Simulation summary

strontium ruthenium oxide Sr6Ru3O14 in P3, no. 143
functional: hybrid DFT (HSE06)
electron effective mass: 15.00 electron masses

TlZnSbSe3 in P21/m, no. 11
functional: r2SCAN+rVV10
mean Bader basin volume (Tl): 29.9 Å³
mean Bader basin volume (Zn): 13.8 Å³
mean Bader basin volume (Sb): 22.5 Å³
mean Bader basin volume (Se): 32.2 Å³

fcc lead
functional: DFT (r2SCAN)
absorption of a small sphere in water (400 to 700 nm): 8.8 μm²/μm³
absorption of a small sphere in water (700 to 1350 nm): 3.9 μm²/μm³

bismuth aluminum oxide BiAlO3 in Pcca, no. 54
functional: DFT (r2SCAN)
distance to the next valence band: 0.20 eV

thallium lead indium bromide TlPb2InBr6 in R3, no. 146
functional: r2SCAN+rVV10
calculated least direct gap with spin-orbit coupling: 2.10 eV

Ag3ClF3 in P-1, no. 2
functional: DFT (r2SCAN)
field gradient Vzz (Cl): 11.9 ×10²¹ V/m²
field gradient's asymmetry (Cl): 0.30
quadrupole coupling size (Cl): 23.4 MHz
highest NQR line (Cl): 11.9 MHz

Tl4Pu3ZrS8 in R-3m
functional: r2SCAN+rVV10
states at the Fermi level per eV per atom of its element (Tl 6s): 0.004
states at the Fermi level per eV per atom of its element (Tl 6p): 0.059
states at the Fermi level per eV per atom of its element (Pu 6d): 0.25
states at the Fermi level per eV per atom of its element (Pu 5f): 1.81
states at the Fermi level per eV per atom of its element (Zr 4d): 0.56
states at the Fermi level per eV per atom of its element (S 3p): 0.042

strontium yttrium iridium oxide SrY2IrO6 in P21/c, no. 14
functional: DFT (r2SCAN)
formation energy: -2.7 eV per atom

HfMnAu4 in P4/mmm
functional: DFT (r2SCAN)
interband ε2 (3 eV): 13
interband ε2 (5 eV): 11

holmium yttrium nitride HoY4N5 in I4/mmm, no. 139
functional: r2SCAN shifted to the HSE06 gap
refractive index at 589 nm (across c): 3.01
refractive index at 589 nm (along c): 3.02

rubidium plutonium hafnium telluride Rb2PuHfTe4 in P2/m, no. 10
functional: r2SCAN+rVV10
states at the Fermi level: 0.49 per eV per atom

tungsten molybdenum silicide WMo4Si3 in I4/mcm, no. 140
functional: DFT (r2SCAN)
remark: metallic, and in good metals electrons carry most of the heat
bulk over shear modulus: 1.96
longitudinal sound speed: 6.80 km/s
transverse sound speed: 3.75 km/s
mean sound speed: 4.18 km/s
Debye temperature: 513 K
minimum lattice thermal conductivity: 1.4 W/(m K)

rubidium silver sulfide Rb2Ag4S3 in C2/m, no. 12
functional: r2SCAN shifted to the HSE06 gap
refractive index at 589 nm (along b): 2.58
refractive index at 589 nm (nearly perpendicular to the bc plane): 2.61
refractive index at 589 nm (at 3° from c): 2.78

intermetallic Mg2PdBi in P4/mmm, no. 123
functional: DFT (r2SCAN)
states at the Fermi level per eV per atom of its element (Pd 4d): 0.14
states at the Fermi level per eV per atom of its element (Bi 6s): 0.030
states at the Fermi level per eV per atom of its element (Bi 6p): 0.38

Sc3Cu2Ga2 in Immm
functional: DFT (r2SCAN)
bulk modulus: 92 GPa

cesium strontium lead fluoride Cs4SrPb3F12 in Im-3m, no. 229
functional: DFT (r2SCAN)
electrons per atom (filled shells, Cs 5p): 5.9
band centre from the valence band top (filled shells, Cs 5p): -7.72 eV
electrons per atom (filled shells, Pb 6s): 1.9
band centre from the valence band top (filled shells, Pb 6s): -5.31 eV
electrons per atom (filled shells, Pb 6p): 0.7
band centre from the valence band top (filled shells, Pb 6p): -4.35 eV